{"formula": "wurtzite GaN", "sg": "P6₃mc", "case": "Si on the Ga site (Si_Ga), charge +1, atom: Ga with 4 N at 1.94 to 2.01 Å, 3.2 Å from the defect", "xc": "PBEsol ΔSCF on r2SCAN geometries", "remark": "such values missed their lab check, which had only other elements", "Ga 2p core-level shift (CLS) referenced to the ideal bulk crystal [eV]": 0.52}
{"formula": "amorphous InGaZnO4 (cooled at 3 K/ps)", "case": "Ga atom (with a share of the trapped electrons; neighbours O at 1.89, 1.91 and 1.95 Å; nearest metal Ga at 2.57 Å; 1.49 Å from the defect) at an O vacancy (charge 0; the missing O was bonded to 1 In and 2 Ga; nearest metals Ga at 1.5 Å, Ga at 1.7 Å, In at 2.4 Å, In at 3.2 Å and Ga at 3.6 Å)", "xc": "LAK ΔSCF on r2SCAN geometries", "remark": "not checked against measurements; a learned potential made the glass", "ΔEB(Ga 2p) with respect to the pristine-film Ga average [eV]": 0.11}
{"formula": "beta-Ga₂O₃", "case": "Hf on the Ga site (Hf_Ga), charge +1, on the Ga site with 6 O at 1.94 to 2.07 Å, atom: Ga with 6 O at 1.92 to 2.13 Å, 3.1 Å from the defect", "xc": "r2SCAN ΔSCF", "remark": "such values missed their lab check, which had only other elements", "Ga 2p binding energy shift with respect to the corresponding site in the pristine bulk [eV]": 0.48, "Ga 2p core-level shift with respect to the site-averaged pristine bulk value [eV]": 0.43, "Ga 2p initial-state CLS vs. the equivalent site in defect-free bulk [eV]": 0.49, "final-state term of the Ga 2p CLS (referenced to the equivalent site in the defect-free bulk) [eV]": -0.01}
{"formula": "amorphous multicomponent oxide with In, Ga and Zn cations in a mole ratio of 3:1:1", "case": "Ga atom (neighbours O at 1.82, 1.84 and 1.94 Å; H at 1.56 Å; nearest metal In at 3.05 Å; 1.56 Å from the defect) at interstitial H (charge -1; as H on metal; nearest metals Ga at 1.6 Å, Ga at 2.1 Å, Ga at 3.1 Å, In at 3.2 Å and In at 3.2 Å)", "xc": "LAK ΔSCF on r2SCAN geometries", "remark": "not checked against measurements; a learned potential made the glass; usually not the lowest form at this charge; without the cell's charged background, about 0.2 eV higher per unit of positive charge", "ΔEB(Ga 2p) with respect to the pristine-film Ga average [eV]": -0.77}